First-principles data

WSeTe (Pnnm, No. 58), nanosheet, 1 layer | DFT-LDA | electron affinity (EA): 3.7 eV
HfSn3Se8 (P-3m1), sheet, 2 layers | optB88-vdW | electron affinity (EA): 5.9 eV
germanium selenide (GeSe), nanosheet | revPBE | electron affinity (EA): 3.2 eV
disilicon dinitride oxide (Si₂N₂O), (110) thin film, about 9 Å thick, with Sb for the outermost N | DFT (PBE) | electron affinity (EA): 4.3 eV